When LiTi2(AsO4)3 in R-3c is calculated with r2SCAN + SOC, the r²SCAN bandgap including SOC is 2.95 eV. When ZnIn2Se3S in P1 is calculated with r2SCAN + SOC, the r²SCAN bandgap including SOC is 1.51 eV. We ran r2SCAN + SOC on KBeGaAs2 in C2/m and found that its r²SCAN bandgap including SOC is 1.15 eV. When Cu2CdSiSeS3 in Cm is calculated with r2SCAN + SOC, the r²SCAN bandgap including SOC is 1.24 eV. When C6H3ClF5N in P-1 is calculated with r2SCAN + SOC, the r²SCAN bandgap including SOC is 4.00 eV. We ran r2SCAN + SOC on Li4IBrCl2 in Pmn21 and found that its r²SCAN bandgap including SOC is 5.28 eV. We ran r2SCAN + SOC on CsNb4Br11 in Pmma and found that its r²SCAN bandgap including SOC is 0.47 eV. We ran r2SCAN + SOC on RbSr2AtO6 in R-3 and found that its r²SCAN bandgap including SOC is 1.89 eV. We ran r2SCAN + SOC on Ba3SbAs in P21/c and found that its r²SCAN bandgap including SOC is 0.85 eV. When Ca2PbSnTe4 in P4/mmm is calculated with r2SCAN + SOC, the r²SCAN bandgap including SOC is 0.00 eV. We ran r2SCAN + SOC on Mg3(BO3)(OH)2F in Pm and found that its r²SCAN bandgap including SOC is 4.58 eV. When NaTl(SeO4)2 in C2/m is calculated with r2SCAN + SOC, the r²SCAN bandgap including SOC is 2.18 eV.